Simulation summary

formula, space group, case, functional, r2SCAN molecular adsorption energy of H2 [eV]
La6GeTe7(102) surface, P21, -, r2SCAN, -0.16
GaHfGe(131) surface, Cmcm, -, r2SCAN, -0.40
Mo2VO6(110) surface, P42/mnm, -, r2SCAN, -0.19
ReYBa2O6(100) surface, Fm-3m, -, r2SCAN, -0.18
half-Heusler NiMgSb(110) surface, -, -, r2SCAN, -0.39
HfGe2(116) surface, I41/amd, -, r2SCAN, -0.44
MgTm6S8(100) surface, Fm-3m, -, r2SCAN, -0.14
Ag3SF(100) surface, P-1, -, r2SCAN, -0.15
ZnRuLiSb(110) surface, F-43m, -, r2SCAN, -0.05
AlNd3Br3(100) surface, Pm-3m, -, r2SCAN, -0.27
Y3LuO6(21-31) surface, R-3, -, r2SCAN, -0.21
InNi3N(100) surface, Pm-3m, -, r2SCAN, -0.33
double perovskite CrMn2SbO6(101) surface, -, -, r2SCAN, -0.15
CuNi7Ge2Si2(100) surface, Pm, -, r2SCAN, -0.42
Sc4AsSe4, I4/m, (001) surface, r2SCAN, -0.18
SrZr(PO4)2, P-1, (001) surface, r2SCAN, -0.11
Pd3Rh4(0001) surface, R-3m, -, r2SCAN, -0.19
Ba3O2Te(011) surface, Immm, -, r2SCAN, -0.10
Sc4GeTe3(201) surface, Cmmm, -, r2SCAN, -0.21
RhTi3Se6, P-31m, (2-1-12) surface, r2SCAN, -0.44
ZrSrO3(100) surface, Pnma, -, r2SCAN, -0.12
Mo2CsO6(010) surface, Cmmm, -, r2SCAN, -0.08
SrO(01-12) surface, R-3m, -, r2SCAN, -0.13
InPd24Cu7S14(001) surface, Cm, -, r2SCAN, -0.43